{"formula": "GeBiInTe4", "case": "two-dimensional structure, uniaxial strain of +2.4% parallel to the shortest primitive vector, no Poisson relaxation", "xc": "PBE", "remark": "doubtful", "electron work function [eV]": 5.2}
{"formula": "ZrTiS2Se2", "case": "two-dimensional structure, uniaxial strain ε_yy = +0.5%, y in-plane and ⊥ shortest lattice vector", "xc": "PBEsol", "electron work function [eV]": 5.5}
{"formula": "Mo2Nb2Se3Te5", "case": "two-dimensional structure", "xc": "PBE+D3(BJ)", "remark": "doubtful", "electron work function [eV]": 4.7}
{"formula": "Nb3WS4Se4", "case": "two-dimensional structure", "xc": "LDA", "remark": "doubtful", "electron work function [eV]": 5.8}
{"formula": "Hf2VSe6", "case": "sheet, +2.4% biaxial strain in its plane", "xc": "WC", "electron work function [eV]": 5.5}
{"formula": "Ti2Sn2ReSe10", "case": "sheet", "xc": "LDA", "remark": "doubtful", "electron work function [eV]": 5.8}
{"formula": "MgP2ZrS6", "case": "two-dimensional structure, in the unit cell of MgP2TiS6", "xc": "LDA", "remark": "doubtful: the cells may be in different spin or electronic states, so their differences needn't come from the stated change", "electron work function [eV]": 4.4}
{"formula": "AlTaSe2Te2", "case": "two-dimensional structure", "xc": "HSEsol", "remark": "doubtful: this k-mesh is coarse for a metal", "electron work function [eV]": 5.1}
{"formula": "vanadium(IV) telluride", "case": "two-dimensional structure, biaxial in-plane strain ε = +2%", "xc": "r2SCAN", "electron work function [eV]": 5.2}
{"formula": "chromium ditelluride", "case": "two-dimensional structure", "xc": "PW91", "remark": "not the ground state", "electron work function [eV]": 5.2}
{"formula": "Nb4Te3SSe4", "case": "two-dimensional structure, uniaxial strain ε_xx = +3.2%, x ∥ shortest lattice vector", "xc": "LDA", "remark": "doubtful", "electron work function [eV]": 5.2}
{"formula": "Zr2TeS2Se", "case": "two-dimensional structure", "xc": "PBEsol", "remark": "doubtful", "electron work function [eV]": 5.2}
{"formula": "SnTiS2Se2", "case": "two-dimensional structure", "xc": "PBEsol", "remark": "doubtful", "electron work function [eV]": 5.8}
{"formula": "HfSnS2Se2", "case": "sheet", "xc": "PBE", "electron work function [eV]": 6.0}
{"formula": "Ge2MnTe4", "case": "two-dimensional structure", "xc": "LDA", "remark": "doubtful", "electron work function [eV]": 4.9}
{"formula": "TaRe2S5Se", "case": "sheet, +2.4% uniaxial strain in its plane, at right angles to a shortest lattice vector", "xc": "r2SCAN", "remark": "doubtful", "electron work function [eV]": 4.9}
{"formula": "NbSSe", "case": "two-dimensional structure, biaxial in-plane strain ε = +1.5%", "xc": "r2SCAN", "remark": "doubtful", "electron work function [eV]": 6.0}
{"formula": "Ga2SeTe2", "case": "two-dimensional structure", "xc": "PBEsol", "electron work function [eV]": 5.1}
{"formula": "WMo2ReS8", "case": "two-dimensional structure", "xc": "PBEsol", "electron work function [eV]": 4.3}
{"formula": "TiSnSe4", "case": "two-dimensional structure", "xc": "LDA", "electron work function [eV]": 5.9}
{"formula": "WCSe", "case": "sheet, +0.75% biaxial strain in its plane", "xc": "PBEsol", "electron work function [eV]": 4.1}
{"formula": "ordered W0.5Mo0.5Te2", "case": "two-dimensional structure, biaxial in-plane strain ε = -1.5%", "xc": "PBEsol", "electron work function [eV]": 4.4}
{"formula": "hafnium silicon telluride", "case": "two-dimensional structure", "xc": "r2SCAN", "electron work function [eV]": 4.7}
{"formula": "CuC2N2Te2", "case": "two-dimensional structure", "xc": "LDA", "remark": "doubtful", "electron work function [eV]": 4.2}